Compound; System; Theory; Remark; Bader charge on the adsorbate (net) [e]; Change in work function due to adsorption [eV]; Largest harmonic frequency of the adsorbed species [cm^-1]
HCO adsorbed on the (321) face of molybdenum already covered with 2.4 cyclopentadienyl ligands per square nanometer; periodic surface cell of 1.67 square nanometres; rev-vdW-DF2; the layer rearranges into a lower form than its reference; -1.19; 0.05; 2870